| Crystal | Symmetry | System | Method | Result |
|---|---|---|---|---|
| monoclinic SnPt$_{2}$STe$_{4}$Se | Cm | - | WC | density of states within about 0.4 eV of the Fermi level 0.338 states/eV per atom |
| hexagonal TiSe | P-6m2 | iodine incorporated on the selenium sublattice, sublattice concentration 1/18 | DFT (PBEsol) | density of states within about 0.4 eV of the Fermi level 0.430 states/eV per atom |
| tetragonal Rb$_{2}$NiBr$_{5}$ | I4mm | (100) surface plane, slab thickness = 18.6 Å | HSE06 hybrid DFT | largest spin moment on one atom 1.170 μB |
| orthorhombic SrPdIn | Pnma | (001) surface plane, slab thickness = 12.7 Å | vdW-DF-cx | computed band gap 0.00 eV |